DFT results

With HSE, we obtain for orthorhombic Ba5SrTiO8 (space group Immm) (remark: doubtful: the cell and its end members may not have kept one structure) an enthalpy of mixing ΔH_mix from the Fm-3m end members Sr6TiO8 and Ba6TiO8 of 11.06 meV/atom.
With HSE, we obtain for tetragonal Ba2Sr4TiO8 (space group I4/mmm) (remark: doubtful: the cell and its end members may not have kept one structure) an enthalpy of mixing ΔH_mix from the Fm-3m end members Sr6TiO8 and Ba6TiO8 of 30.51 meV/atom.